| Formula | Symmetry | System | Functional | Remark | Result | observed |
|---|---|---|---|---|---|---|
| Cu3Mg2Pt | No. 166 | (10-11) facet | r²SCAN | - | WF 3.6 eV | - |
| F2H6Li3O6Sb | No. 166 | (11-20) facet | r²SCAN+rVV10 | - | E_surf 0.6 J/m² | - |
| Be2GdHg16LiSe20 | No. 81 | - | r²SCAN+rVV10 | - | density 7.53 g cm⁻³; decomposition energy ΔE_d (compound minus competing phases) 66 meV per atom; cohesive energy 2.40 eV atom⁻¹ | - |
| AlO3V | No. 148 | (0001) facet | r²SCAN | - | E_surf 1.7 J/m² | - |
| AcScS3 | Pnma | (101) surface | r²SCAN+rVV10 | - | E_surf 0.9 J/m² | - |
| Ru2AlSi | Fm-3m | - | r²SCAN | - | charge-current spin polarization P_j (majority spin positive) 0.00 %; lowest plasma frequency ω_p along any direction 6.69 eV; largest principal value of the plasma frequency tensor 6.69 eV; resistivity scaling figure of merit ρ_0 × λ 9.3 10⁻¹⁶ Ω m²; ρ_0λ along the optimal transport axis 9.3 10⁻¹⁶ Ω m²; resistivity scaling figure of merit ρ_0 × λ (worst axis) 9.3 10⁻¹⁶ Ω m² | - |
| BaBi3 | No. 221 | - | r²SCAN | - | density 9.31 g cm⁻³; decomposition energy ΔE_d (compound minus competing phases) 74 meV per atom; cohesive energy 2.74 eV atom⁻¹; electronic DOS g(E_F) 0.52 per eV per atom | - |
| hexagonal SrNiO3 | P63/mmc | - | HSE06 | - | calculated min. direct gap 3.19 eV | - |
| BaO4Sn3 | No. 190 | - | r²SCAN | - | mean atomic volume 20 Å³ per atom | - |
| Cd15Ge8P32Si8Sn | No. 81 | (1 1 2) facet | r²SCAN | may be polar | E_surf 0.7 J/m² | - |
| Al2Ga3La3O12 | No. 230 | - | r²SCAN | - | ionisation energy of a hydrogen-like donor 48.11 meV; a_B* of a hydrogen-like donor 11.7 Å; ε_static (point-charge screening) 12.7 | - |
| CsOs16Sb2Si14 | No. 139 | - | r²SCAN | - | modulus of rigidity (G) 78 GPa; E-modulus 196 GPa | - |
| C2HfTa2 | No. 71 | - | r²SCAN | - | total magnetic moment per atom 0.0 μB per atom | - |
| Co2GeNi8 | No. 12 | - | r²SCAN | - | modulus of rigidity (G) 89 GPa; E-modulus 235 GPa | - |
| Ca4Ga6Pt7 | No. 229 | - | r²SCAN | - | calculated bandgap energy 0.0 eV | - |
| Ta2WO8 | Pma2 | - | HSE06 | - | calculated bandgap energy 3.5 eV | - |
| K2Sr14Ge3Te9 | R3 | (10-10) surface | r²SCAN+rVV10 | - | E_surf 0.6 J/m² | - |
| Bi2O2Se (bismuth oxyselenide) | No. 139 | - | r²SCAN+rVV10 | - | total magnetic moment per atom 0.0 μB per atom | - |
| B6PbSc4Tl | No. 156 | - | r²SCAN | - | mean atomic volume 14 Å³ per atom | - |
| BBe2LiO4 | No. 31 | - | r²SCAN | - | density 2.96 g cm⁻³; decomposition energy ΔE_d (compound minus competing phases) 7 meV per atom; cohesive energy 6.10 eV atom⁻¹ | - |
| rhombohedral C60 polymer (C) | R-3m | - | r²SCAN+D3 | - | exfoliation energy normalised by in-plane area 14.0 meV/Å² | - |
| Bi6O19Sr4 | No. 197 | - | HSE06 | - | calculated min. direct gap 1.81 eV; bandgap calculated with spin–orbit coupling (SOC) 1.85 eV; density 6.89 g cm⁻³; decomposition energy ΔE_d (compound minus competing phases) 71 meV per atom | - |
| Au2CdO4 | No. 88 | - | r²SCAN | - | total magnetic moment per atom 0.0 μB per atom | - |
| hexagonal close-packed iridium | - | - | r²SCAN | - | density 22.38 g cm⁻³; cohesive energy 7.03 eV atom⁻¹; electronic DOS g(E_F) 1.112 per eV per atom | Ir (Fm-3m): density 22.4 g/cm³ (from specific gravity), cohesive energy 6.94 eV per atom (0 K) |